Simulation summary

[LDA] wz-GaN:Zn,Nb with 16.7% Zn and 8.33% Nb as percentages of all cation sites, zero external stress, random alloy modelled by one Ga36Zn8Nb4N48 SQS, no domain walls (remark: not checked against measurements): piezoelectric constant e33 = 0.98 C/m², piezoelectric constant e31 = -0.40 C/m², piezoelectric constant e15 = -0.26 C/m², piezoelectric constant e31,f of a clamped film = -0.71 C/m²
[PBEsol] wurtzite Al0.75Sc0.25N containing 12.5 at.% gadolinium relative to total cations, zero external stress, random alloy modelled by one Al30Sc12Gd6N48 SQS, no domain walls (remark: not checked against measurements): piezoelectric constant e33 = 2.62 C/m², piezoelectric constant e31 = -0.76 C/m², piezoelectric constant e15 = -0.30 C/m², piezoelectric constant e31,f of a clamped film = -2.48 C/m²
[LDA] wurtzite GaN containing 8.33 at.% scandium relative to total cations, (0001) film, equibiaxial strain 0%, one SQS realization (Ga44Sc4N48), single polarization domain (remark: not checked against measurements): piezoelectric constant e33 = 1.02 C/m², piezoelectric constant e31 = -0.49 C/m², piezoelectric constant e15 = -0.31 C/m², piezoelectric constant e31,f of a clamped film = -0.81 C/m²
[r2SCAN] wz-AlN:Mg,Hf with 8.33% Mg and 8.33% Hf as percentages of all cation sites, (0001) film, equibiaxial strain -3%, one SQS realization (Al40Mg4Hf4N48), single polarization domain (remark: not checked against measurements): piezoelectric constant e33 = 1.24 C/m², piezoelectric constant e31 = -0.79 C/m², piezoelectric constant e15 = -0.53 C/m², piezoelectric constant e31,f of a clamped film = -1.18 C/m²
[LDA] wurtzite GaN with 4.17% Be on the cation sublattice and 4.17% O on the anion sublattice, zero external stress, random alloy modelled by one Ga46Be2N46O2 SQS, no domain walls (remark: not checked against measurements): piezoelectric constant e33 = 0.85 C/m², piezoelectric constant e31 = -0.36 C/m², piezoelectric constant e15 = -0.23 C/m², piezoelectric constant e31,f of a clamped film = -0.56 C/m²
[r2SCAN] wz-GaN:Li,Hf with 2.08% Li and 4.17% Hf as percentages of all cation sites, zero external stress, random alloy modelled by one Ga45Hf2LiN48 SQS, no domain walls (remark: not checked against measurements): piezoelectric constant e33 = 0.85 C/m², piezoelectric constant e31 = -0.42 C/m², piezoelectric constant e15 = -0.27 C/m², piezoelectric constant e31,f of a clamped film = -0.65 C/m²
[r2SCAN] Pca2_1 ZrO2 with 12.5 cat.% La filling consecutive cation layers one by one along the a axis and compensating V_O on 3.12% of O sites, σ = 0, Zr28La4O62 simulation cell, monodomain, direction 1 = longest axis, direction 3 = +P defined from the fluorite structure (remark: not checked against measurements; a more distorted form of the stress-free polar phase is lower): piezoelectric constant e33 = -0.97 C/m², piezoelectric constant e31 = -0.83 C/m², piezoelectric constant e32 = -2.10 C/m², piezoelectric constant e15 = -0.01 C/m², piezoelectric constant e24 = 0.50 C/m²
[LDA] wurtzite GaN containing 33.3 at.% gadolinium relative to total cations, (0001) film, equibiaxial strain -1%, one SQS realization (Ga32Gd16N48), single polarization domain (remark: not checked against measurements): piezoelectric constant e33 = 1.39 C/m², piezoelectric constant e31 = -0.74 C/m², piezoelectric constant e15 = -0.47 C/m², piezoelectric constant e31,f of a clamped film = -1.48 C/m²
[LDA] wurtzite AlN with Sc on 33.3% of the cation sites, (0001) film at +2% biaxial strain, one quasi-random Al32Sc16N48 cell, single domain (remark: not checked against measurements): piezoelectric constant e33 = 3.81 C/m², piezoelectric constant e31 = -0.86 C/m², piezoelectric constant e15 = -0.14 C/m², piezoelectric constant e31,f of a clamped film = -4.77 C/m²
[LDA] wurtzite Al0.75Sc0.25N containing 8.33 at.% yttrium relative to total cations, (0001) film, equibiaxial strain 0%, one SQS realization (Al32Sc12Y4N48), single polarization domain (remark: not checked against measurements): piezoelectric constant e33 = 2.65 C/m², piezoelectric constant e31 = -0.80 C/m², piezoelectric constant e15 = -0.33 C/m², piezoelectric constant e31,f of a clamped film = -2.53 C/m²
[PBEsol] wz-ZnO:Li,In with 16.7% Li and 16.7% In as percentages of all cation sites, zero external stress, random alloy modelled by one Zn32Li8In8O48 SQS, no domain walls (remark: not checked against measurements; the gap is narrow, which makes responses unsure): piezoelectric constant e33 = 1.95 C/m², piezoelectric constant e31 = -0.77 C/m², piezoelectric constant e15 = -0.52 C/m², piezoelectric constant e31,f of a clamped film = -2.07 C/m²
[PBEsol] wz-AlN:Zn,Zr with 16.7% Zn and 16.7% Zr as percentages of all cation sites, zero external stress, random alloy modelled by one Al32Zn8Zr8N48 SQS, no domain walls (remark: not checked against measurements): piezoelectric constant e33 = 2.22 C/m², piezoelectric constant e31 = -0.71 C/m², piezoelectric constant e15 = -0.34 C/m², piezoelectric constant e31,f of a clamped film = -1.83 C/m²
[r2SCAN+rVV10] wz-Al0.67Sc0.33N:Zn,Hf with 2.08% Zn and 2.08% Hf as percentages of all cation sites, zero external stress, random alloy modelled by one Al30Sc16HfZnN48 SQS, no domain walls (remark: not checked against measurements): piezoelectric constant e33 = 2.63 C/m², piezoelectric constant e31 = -0.74 C/m², piezoelectric constant e15 = -0.24 C/m², piezoelectric constant e31,f of a clamped film = -2.49 C/m²
[HSE06] polar orthorhombic (Pca21) HfO2 with Y on 12.5% of the cation sites and compensating vacancies on 3.12% of the O sites, with the dopants clustered on neighbouring sites, stress-free, Hf28Y4O62 cell, single domain, axis 1 the long one and 3 along the polarization as counted from fluorite (remark: not checked against measurements; functionals disagree widely): piezoelectric constant e33 = 0.31 C/m²
[r2SCAN+rVV10] wz-GaN:Mg,Ti with 25% Mg and 25% Ti as percentages of all cation sites, zero external stress, random alloy modelled by one Ga24Mg12Ti12N48 SQS, no domain walls (remark: not checked against measurements): piezoelectric constant e33 = 1.36 C/m², piezoelectric constant e31 = -0.44 C/m², piezoelectric constant e15 = -0.21 C/m², piezoelectric constant e31,f of a clamped film = -1.07 C/m²
[r2SCAN] ZrO2 (polar orthorhombic, No. 29) doped with La and W on 6.25% and 3.12% of the cation sites respectively, σ = 0, Zr29La2WO64 SQS (one configuration), monodomain, direction 1 = longest axis, direction 3 = +P defined from the fluorite structure (remark: not checked against measurements): piezoelectric constant e33 = -1.68 C/m², piezoelectric constant e31 = -2.45 C/m², piezoelectric constant e32 = -1.99 C/m², piezoelectric constant e15 = -0.39 C/m², piezoelectric constant e24 = 0.66 C/m²
[LDA] orthorhombic Pca2_1 HfO2 with Gd and Ti on 6.25% and 3.12% of the cation sites and compensating V_O on 1.56% of the O sites, σ = 0, Hf29Gd2TiO63 SQS (one configuration), monodomain, direction 1 = longest axis, direction 3 = +P defined from the fluorite structure (remark: not checked against measurements): piezoelectric constant e33 = -1.20 C/m², piezoelectric constant e31 = -0.99 C/m², piezoelectric constant e32 = -1.16 C/m², piezoelectric constant e15 = -0.07 C/m², piezoelectric constant e24 = 0.78 C/m²
[r2SCAN] wz-AlN:Ca,Hf with 16.7% Ca and 16.7% Hf as percentages of all cation sites, (0001) film, equibiaxial strain 0%, one SQS realization (Al32Ca8Hf8N48), single polarization domain (remark: not checked against measurements): piezoelectric constant e33 = 1.61 C/m², piezoelectric constant e31 = -0.73 C/m², piezoelectric constant e15 = -0.30 C/m², piezoelectric constant e31,f of a clamped film = -1.54 C/m²
[r2SCAN] wurtzite GaN containing 33.3 at.% lutetium relative to total cations, (0001) film, equibiaxial strain -1%, one SQS realization (Ga32Lu16N48), single polarization domain (remark: not checked against measurements): piezoelectric constant e33 = 1.36 C/m², piezoelectric constant e31 = -0.57 C/m², piezoelectric constant e15 = -0.33 C/m², piezoelectric constant e31,f of a clamped film = -1.25 C/m²
[LDA] wz-AlN:In,Lu with 8.33% In and 8.33% Lu as percentages of all cation sites, zero external stress, random alloy modelled by one Al40In4Lu4N48 SQS, no domain walls (remark: not checked against measurements): piezoelectric constant e33 = 1.67 C/m², piezoelectric constant e31 = -0.67 C/m², piezoelectric constant e15 = -0.37 C/m², piezoelectric constant e31,f of a clamped film = -1.28 C/m²
[PBEsol] polar orthorhombic (Pca21) ZrO2 with Ga on 6.25% of the cation sites and Ta on 6.25% of the cation sites, stress-free, one quasi-random Zr28Ga2Ta2O64 cell, single domain, axis 1 the long one and 3 along the polarization as counted from fluorite (remark: not checked against measurements): piezoelectric constant e33 = -1.74 C/m², piezoelectric constant e31 = -2.24 C/m², piezoelectric constant e32 = -2.04 C/m², piezoelectric constant e15 = -0.35 C/m², piezoelectric constant e24 = 0.91 C/m²
[PBEsol] wz-ZnO:Na,B with 4.17% Na and 4.17% B as percentages of all cation sites, zero external stress, random alloy modelled by one Zn44Na2B2O48 SQS, no domain walls (remark: not checked against measurements): piezoelectric constant e33 = 1.17 C/m², piezoelectric constant e31 = -0.58 C/m², piezoelectric constant e15 = -0.48 C/m², piezoelectric constant e31,f of a clamped film = -1.16 C/m²
[PBEsol] wurtzite Al0.67Sc0.33N containing 16.7 at.% boron relative to total cations, (0001) film, equibiaxial strain +2%, one SQS realization (Al24Sc16B8N48), single polarization domain (remark: not checked against measurements): piezoelectric constant e33 = 3.16 C/m², piezoelectric constant e31 = -0.49 C/m², piezoelectric constant e15 = -0.20 C/m², piezoelectric constant e31,f of a clamped film = -2.91 C/m²
[LDA] polar Pca2₁ phase of HfO2 with 3.12 cat.% Sr and compensating vacancies on 1.56% of O sites, Hf31SrO63 SQS (one configuration), (111) film, in-plane strain +3% biaxial, single domain, long axis labelled 1, polarization axis labelled 3 with its sense taken from the fluorite parent (remark: not checked against measurements; functionals disagree widely): piezoelectric constant e33 = -1.36 C/m²
[r2SCAN] wurtzite AlN containing 27.1 at.% scandium relative to total cations, zero external stress, random alloy modelled by one Al35Sc13N48 SQS, no domain walls: piezoelectric constant e33 = 2.16 C/m², piezoelectric constant e31 = -0.69 C/m², piezoelectric constant e15 = -0.25 C/m², piezoelectric constant e31,f of a clamped film = -1.83 C/m²
[PBEsol] wurtzite AlN containing 33.3 at.% gadolinium relative to total cations, (0001) film, equibiaxial strain +1%, one SQS realization (Al32Gd16N48), single polarization domain (remark: not checked against measurements): piezoelectric constant e33 = 2.14 C/m², piezoelectric constant e31 = -0.73 C/m², piezoelectric constant e15 = -0.37 C/m², piezoelectric constant e31,f of a clamped film = -1.88 C/m²
[HSE06] polar orthorhombic (Pca21) HfO2 with B on 6.25% of the cation sites and compensating vacancies on 1.56% of the O sites, stress-free, one quasi-random Hf30B2O63 cell, single domain, axis 1 the long one and 3 along the polarization as counted from fluorite (remark: not checked against measurements): piezoelectric constant e33 = -1.18 C/m², piezoelectric constant e31 = -1.70 C/m², piezoelectric constant e32 = -1.33 C/m², piezoelectric constant e15 = -0.18 C/m², piezoelectric constant e24 = 0.39 C/m²
[PBEsol] Zr-doped wurtzite Al0.75Sc0.25N with Zr on 18.8% of cation sites and charge-compensating vacancies on 6.25% of cation sites, zero external stress, random alloy modelled by one Al24Sc12Zr9N48 SQS, no domain walls (remark: not checked against measurements): piezoelectric constant e33 = 3.82 C/m², piezoelectric constant e31 = -0.87 C/m², piezoelectric constant e15 = -0.08 C/m², piezoelectric constant e31,f of a clamped film = -4.10 C/m²
[r2SCAN+rVV10] HfO2 (polar orthorhombic, No. 29) doped with La and Ta on 6.25% and 6.25% of the cation sites respectively, Hf28La2Ta2O64 SQS (one configuration), (001) film, in-plane strain -2% biaxial, single domain, long axis labelled 1, polarization axis labelled 3 with its sense taken from the fluorite parent (remark: not checked against measurements): piezoelectric constant e33 = -1.00 C/m², piezoelectric constant e31 = -1.03 C/m², piezoelectric constant e32 = -1.37 C/m², piezoelectric constant e15 = -0.03 C/m², piezoelectric constant e24 = 0.86 C/m²
[LDA] Sc-doped polar orthorhombic (Pca2_1) HfO2 with Sc on 6.25% of cation sites, compensating vacancies on 1.56% and uncompensated vacancies on 1.56% of the O sites, σ = 0, Hf30Sc2O62 SQS (one configuration), monodomain, direction 1 = longest axis, direction 3 = +P defined from the fluorite structure (remark: not checked against measurements): piezoelectric constant e33 = -1.44 C/m², piezoelectric constant e31 = -1.02 C/m², piezoelectric constant e32 = -1.22 C/m², piezoelectric constant e15 = -0.11 C/m², piezoelectric constant e24 = 0.73 C/m²
[HSE06] wz-AlN:Zn,Ge with 4.17% Zn and 4.17% Ge as percentages of all cation sites, zero external stress, random alloy modelled by one Al44Zn2Ge2N48 SQS, no domain walls (remark: not checked against measurements): piezoelectric constant e33 = 1.46 C/m², piezoelectric constant e31 = -0.58 C/m², piezoelectric constant e15 = -0.32 C/m², piezoelectric constant e31,f of a clamped film = -0.99 C/m²
[r2SCAN] wurtzite AlN containing 8.33 at.% dysprosium relative to total cations, zero external stress, random alloy modelled by one Al44Dy4N48 SQS, no domain walls (remark: not checked against measurements): piezoelectric constant e33 = 1.61 C/m², piezoelectric constant e31 = -0.62 C/m², piezoelectric constant e15 = -0.32 C/m², piezoelectric constant e31,f of a clamped film = -1.17 C/m²